{"formula": "pristine Ru(0001)", "case": "reaction Hf(NEtMe)4 → Hf(NEtMe)3* + NEtMe* (Hf(NEtMe)4 = tetrakis(ethylmethylamido)hafnium) at a full inhibitor layer of (dimethylamino)trimethylsilane (bound by SiMe3(NMe2) → SiC5H14N* + ½ H2; 1.9 per nm²), 1.57 nm² cell", "xc": "rev-vdW-DF2//r2SCAN+rVV10", "remark": "not checked against measurements; the inhibitors move aside, over an unknown barrier", "reaction energy from the separated reactants to the adsorbed products [eV]": 1.14}
{"formula": "the reaction N2H4* + F* → NH2NH* + HF* on Mo(111)", "xc": "optB88-vdW//rev-vdW-DF2", "remark": "not checked against measurements", "reaction energy E_rxn, non-interacting separate adsorbates [eV]": 0.43}
{"formula": "amorphous SiO2 with 4.1 OH per nm²", "case": "reaction [CH3O3S]* + HfCl4 → Cl* + [CH3O3S]HfCl3 at a full inhibitor layer of methanesulfonic acid (bound by MeSO3H + OH* → CH3SO3* + H2O; 3.4 per nm²), less one molecule per cell,, 1.45 nm² cell", "xc": "rev-vdW-DF2//r2SCAN+rVV10", "remark": "not checked against measurements; one patch of a glass that a learned potential made; the slab has a lower form", "reaction energy from the separated reactants to the adsorbed products [eV]": -0.55}
{"formula": "the reaction CCHCH2CCCHCHC* + O* → CCHCHCCCH2CC* + OH* on Ir(211)", "xc": "optB88-vdW//rev-vdW-DF2", "remark": "not checked against measurements", "reaction energy E_rxn, non-interacting separate adsorbates [eV]": 0.23}
{"formula": "the reaction Ti(NH2)I2* + H* → Ti(NH2)I* + HI* on N/Ti-terminated TiN(100)", "xc": "RPBE//rev-vdW-DF2", "remark": "this method puts whole depositions too far uphill", "reaction energy E_rxn, non-interacting separate adsorbates [eV]": 1.75}
{"formula": "a-SiOC (9 at.% C, H-free, Si₄₂C₁₀O₆₄ supercell)", "case": "reaction Si-O + HCl → Si-Cl + H-O of one molecule with one Si-O bond, at one 1.7 Å bond picked for a low transition state, with the attacked Si bonded to 3 O and 1 C, and the leaving O to 2 Si at an angle of 125° to the bond", "xc": "r2SCAN+rVV10", "remark": "this method missed its lab check on reaction energies; the glass is a bond-switching model", "reaction energy ΔE referenced to the isolated molecule and the bare glass, negative if favorable [eV]": -1.00}
{"formula": "scission of CH₃NH* into CH₂NH* and H* on the (011) face of PtSi terminated by Si (axes b < a < c)", "xc": "optB88-vdW//rev-vdW-DF2", "remark": "not checked against measurements", "reaction energy E_rxn, non-interacting separate adsorbates [eV]": 0.09}
{"formula": "NH₂/NH-terminated amorphous Si₃N₄ (4.3 NH₂/nm², 4.3 NH/nm²)", "case": "reaction N-H* + HfCp(NMe2)3 → N-Hf(C5H5)(NMe2)2* + HNMe2 (HfCp(NMe2)3 = (cyclopentadienyl)tris(dimethylamido)hafnium) at a full inhibitor layer of butyltrihydroxysilane (bound by Si(nBu)(OH)3 + NH2* → SiC4H11O3* + NH3; 3.4 per nm²), less one molecule per cell,, 1.16 nm² cell", "xc": "HSE06-D3(BJ)//r2SCAN+rVV10", "remark": "not checked against measurements; its edge-sharing tetrahedra may be unusually reactive; one patch of a glass that a learned potential made; the reference layer relaxed to a lower form; the slab has a lower form", "reaction energy from the separated reactants to the adsorbed products [eV]": 1.12, "ΔE, separated reactants → separated products [eV]": 0.68}
{"formula": "Hf₂Si₂O₅N₂ glass", "case": "reaction Si-N + HF → Si-F + H-N of one molecule with one Si-N bond, at one 1.71 Å bond picked for a low transition state, with the attacked Si bonded to 1 O and 3 N, and the leaving N to 1 Si and 2 Hf at angles of 122° and 130° to the bond", "xc": "r2SCAN+rVV10", "remark": "this method missed its lab check on reaction energies; a learned potential made the glass; the search is unsure in glasses with a metal; the molecule splits at another bond first; the attacked bond doesn't fully break", "reaction energy ΔE referenced to the isolated molecule and the bare glass, negative if favorable [eV]": -1.11}
{"formula": "the reaction AlH(N(CH3)2)* → Al(N(CH3)2)* + H* on Al/Sc-terminated Al3Sc(111)", "xc": "r2SCAN+rVV10//rev-vdW-DF2", "remark": "this method puts whole depositions too far uphill", "reaction energy E_rxn, non-interacting separate adsorbates [eV]": -0.05}
{"formula": "the reaction NHNH* → NHN* + H* on Hf/N-terminated HfN(100)", "xc": "optB88-vdW//rev-vdW-DF2", "remark": "not checked against measurements; the program warned about an electronic state", "reaction energy E_rxn, non-interacting separate adsorbates [eV]": 0.23}
{"formula": "BH* dissociation to B* and H* on the Rh(111) surface", "xc": "r2SCAN+rVV10//rev-vdW-DF2", "remark": "not checked against measurements; the slab's lower magnetic state isn't used", "reaction energy E_rxn, non-interacting separate adsorbates [eV]": 0.03}
{"formula": "the reaction NH2* → NH* + H* on Al/Co-terminated CoAl(110)", "xc": "r2SCAN+rVV10//rev-vdW-DF2", "remark": "not checked against measurements; the slab's lower magnetic state isn't used", "reaction energy E_rxn, non-interacting separate adsorbates [eV]": -0.66}
{"formula": "Si(100)(2×1)-F, one F atop each dimer atom", "case": "etch step (*Si)2GeF2 → the surface without it + GeF2(g) (GeF2 leaving; once the site has reacted with 1 F2; Ge in place of the reacting Si atom), 1.18 nm² cell", "xc": "HSE06-D3(BJ)//r2SCAN+rVV10", "remark": "not checked against measurements", "reaction energy to the adsorbed products, before desorption [eV]": 1.83}
{"formula": "MoO₂(NH)Br* + H* → MoO₂(NH)* + HBr* on the Mo/N-terminated β-Mo₂N(001) surface", "xc": "RPBE//rev-vdW-DF2", "remark": "this method puts whole depositions too far uphill; the program warned about an electronic state", "reaction energy E_rxn, non-interacting separate adsorbates [eV]": 1.89}
{"formula": "AlF₂(ads) → AlF(ads) + F(ads) on Al-terminated Al₃Ti(110)", "xc": "rev-vdW-DF2", "remark": "this method puts whole depositions too far uphill", "reaction energy E_rxn, non-interacting separate adsorbates [eV]": 0.54}
{"formula": "hydroxyl-terminated α-Al₂O₃(0001), 15.3 bridging OH per nm²", "case": "reaction O-H* + O-Si(SiCl3)Cl2* → (O)2Si(SiCl3)Cl* + HCl (later ligand exchange; following O-H* + Si2Cl6 → O-Si(SiCl3)Cl2* + HCl; the grafted Si is bonded to one O and two OH of the surface; SiCl3 = trichlorosilyl), 1.37 nm² cell", "xc": "rev-vdW-DF2//r2SCAN+rVV10", "remark": "not checked against measurements; other bonds change too", "ΔE to the non-interacting products (reaction energy) [eV]": 0.88}
{"formula": "reaction Al(C2H5)(acac)* → Al(acac)* + C2H5* on Al-terminated RuAl(100)", "case": "acac: acetylacetonate", "xc": "r2SCAN+rVV10//rev-vdW-DF2", "remark": "this method puts whole depositions too far uphill", "reaction energy E_rxn, non-interacting separate adsorbates [eV]": 1.14}
{"formula": "surface decomposition of SiHBr₂* to SiHBr* + Br* on the Si termination of tetragonal-phase WSi₂(112)", "xc": "r2SCAN+rVV10//rev-vdW-DF2", "remark": "not checked against measurements; the surface itself rearranges", "reaction energy E_rxn, non-interacting separate adsorbates [eV]": -0.58}
{"formula": "Si0.5Ge0.5(100)-(2×1), with one Cl on each dimer atom", "case": "etch step (*Ge)(*Si)SiCl2 → the surface without it + SiCl2(g) (SiCl2 leaving; once the site has reacted with 1 Cl2), 1.22 nm² cell", "xc": "HSE06-D3(BJ)//r2SCAN+rVV10", "remark": "not checked against measurements; includes the strain of a crowded layer; one random arrangement of the alloy", "reaction energy to the adsorbed products, before desorption [eV]": 1.73}
{"formula": "COOH(ads) → CO₂(ads) + H(ads) on Ni-terminated δ-Ni₂Si(100) (axes b < a < c)", "xc": "r2SCAN+rVV10//rev-vdW-DF2", "remark": "not checked against measurements", "reaction energy E_rxn, non-interacting separate adsorbates [eV]": 0.00}
{"formula": "elementary step CHCHN* → CCHN* + H* at the Al/Ni-terminated (110) surface of NiAl", "xc": "RPBE//rev-vdW-DF2", "remark": "not checked against measurements", "reaction energy E_rxn, non-interacting separate adsorbates [eV]": 0.60}
{"formula": "the reaction IrHF5* → IrF5* + H* on Al/Ir-terminated IrAl(110)", "xc": "optB88-vdW//rev-vdW-DF2", "remark": "this method puts whole depositions too far uphill", "reaction energy E_rxn, non-interacting separate adsorbates [eV]": -0.94}
{"formula": "pristine Cu(111)", "case": "reaction C2H3O2* + H2 → AcOH + H* at a full inhibitor layer of acetic acid (bound by AcOH → C2H3O2* + ½ H2; 6.7 per nm²), 1.48 nm² cell", "xc": "RPBE//r2SCAN+rVV10", "remark": "r2SCAN+rVV10 missed its lab check on layers' densities and losses; other bonds change too", "reaction energy from the separated reactants to the adsorbed products [eV]": 0.28, "ΔE, separated reactants → separated products [eV]": -0.55, "reaction energy for desorption of the gaseous product [eV]": -0.83}